Computed values

Q: What does PET-MAD-S 1.6 (machine-learned potential) give for Sn7Ge3Si2 [P3m1, #156]?
A: The bulk modulus is 49 GPa.

Q: What does PET-MAD-S 1.6 (machine-learned potential) give for AlGa2In3AsN5 [P3m1, #156]?
A: The volume is 15.0 A^3/atom.